Q: What does r2SCAN+rVV10//rev-vdW-DF2 give for the reaction Ru(EtCp)(dmpd)* → Ru(EtCp)* + dmpd* on Ru(0001) precovered with 10.1 H per nm² (1.59 nm² cell, dmpd: 2,4-dimethylpentadienyl) (remark: the same calculation in rev-vdW-DF2 missed its lab check on clean surfaces' barriers; the search may have missed a lower arrangement of the layer; only an estimate, as no saddle converged; further bonds break past the saddle)?
A: The ETS − EIS, with the adsorbed reactant as initial state is 0.63 eV.

Q: What does r2SCAN+rVV10//rev-vdW-DF2 give for the reaction SiCl2CH3* → SiClCH3* + Cl* on Si-terminated CoSi2(111) (remark: the same calculation in rev-vdW-DF2 missed its lab check)?
A: The ETS − EIS, with the adsorbed reactant as initial state is 0.17 eV.

Task: estimate the RPBE//rev-vdW-DF2 result for the dissociation of adsorbed CH₃C(O)₂CHC(CH₂)O into adsorbed CH₃C(O)₂CC(CH₂)O and H on Rh(211).
Answer: ETS − EIS, with the adsorbed reactant as initial state 0.78 eV

Task: estimate the rev-vdW-DF2 result for the reaction MoO2Br* → MoO2* + Br* on Si-terminated Mo3Si(110) (remark: this method missed its lab check).
Answer: ETS − EIS, with the adsorbed reactant as initial state 0.76 eV

Task: estimate the RPBE//rev-vdW-DF2 result for the reaction cyclo[CH2CH2CH2CH2CH2CH2CH2CH]* → cyclo[CH2CH2CH2CH2CH2CH2CHCH]* + H* on Ir(111).
Answer: ETS − EIS, with the adsorbed reactant as initial state 0.35 eV

Q: What does optB88-vdW//rev-vdW-DF2 give for the reaction N2H4* → 2 NH2* on N-terminated ε-TaN(10-11) (remark: the same calculation in rev-vdW-DF2 missed its lab check)?
A: The ETS − EIS, with the adsorbed reactant as initial state is 0.24 eV and the apparent activation energy relative to the gas-phase reactant is -1.82 eV.

Q: What does rev-vdW-DF2 give for CH₂OH* -> HCHO* + H* on δ-Ni₂Si(100) with Ni termination, in the b < a < c setting (remark: this method missed its lab check)?
A: The ETS − EIS, with the adsorbed reactant as initial state is 0.74 eV.

Task: estimate the optB88-vdW//rev-vdW-DF2 result for the reaction Sc(Me-amd)3* → Sc(CH3NC(CH3)NCH2)(Me-amd)2* + H* on Al/Sc-terminated Al3Sc(111) (Me-amd: N,N'-dimethylacetamidinate) (remark: the same calculation in rev-vdW-DF2 missed its lab check).
Answer: ETS − EIS, with the adsorbed reactant as initial state 0.97 eV and apparent activation energy relative to the gas-phase reactant -1.83 eV